Simulation summary

A neutral calcium vacancy (VCa) in Ca3 Co1 In3 Sn2 [P-62m] (27-atom cell) was studied in HSEsol, where its density of states within about 0.4 eV of the Fermi level equals 0.358 states/eV per atom.